{"compound": "C_Si near the nitrided SiO2/4H-SiC(11-20) interface", "system": "0.9 Å on the 4H-SiC side of interface 1", "method": "HISS", "remark": "one site in one model; the same calculation in HSE06 missed its lab check", "thermodynamic transition level ε(+1/0) relative to the 4H-SiC valence band maximum [eV]": 0.33, "thermodynamic transition level ε(0/-1) relative to the 4H-SiC valence band maximum [eV]": 3.66}